{"formula": "trigonal ordered Ge₀.₅Si₀.₅C", "sg": "P3m1, no. 156", "case": "+2% biaxial strain in the (0001) plane, other dimensions held", "xc": "LDA", "energy relative to the unstrained structure [meV per atom]": 14.82, "average in-plane stress (σ_xx + σ_yy)/2 (tensile > 0) [GPa]": 10.30}
{"formula": "orthorhombic indium monoselenide", "sg": "Pnma, no. 62", "xc": "r²SCAN", "electronic density of states near the Fermi level (within about 0.2 eV) [states/eV per atom]": 0.222}
{"formula": "rhombohedral ClO₃Rb", "sg": "R3m, no. 160", "case": "-0.8% uniaxial strain along [1-100]", "xc": "GGA-PBE", "energy relative to the unstrained structure [meV per atom]": 0.063, "uniaxial stress σ (positive in tension) [GPa]": -0.149}
{"formula": "SnGe3Se3Te", "sg": "Pm", "case": "-1.5% biaxial strain in the (001) plane", "xc": "rev-vdW-DF2", "calculated smallest direct gap [eV]": 0.457}
{"formula": "LiGaO2", "sg": "Fd-3m", "xc": "MACE-MPA-0 (machine-learned potential)", "energy relative to the R3̄m ordering [meV per atom]": 1.269}
{"formula": "Ti2CoNiSi2", "sg": "Amm2", "case": "-1.5% biaxial strain in the (010) plane", "xc": "MACE-MPA-0 (machine-learned potential)", "mean atomic volume [Å³ per atom]": 12.9}
{"formula": "HfMo3N4", "sg": "P2/m", "xc": "SCAN", "mean atomic volume [Å³ per atom]": 10.3}
{"formula": "α-tungsten diphosphide", "xc": "optB88-vdW", "electronic density of states near the Fermi level (within about 0.2 eV) [states/eV per atom]": 0.272}